[RPBE] diffusion of the pair of substitutional P and a vacancy on Al sites along the (112)[1-10] symmetric tilt grain boundary in θ-CuAl2 (remark: not checked against measurements): energy change on moving the defect from bulk CuAl₂ to the boundary (negative if energetically favourable) = -0.88 eV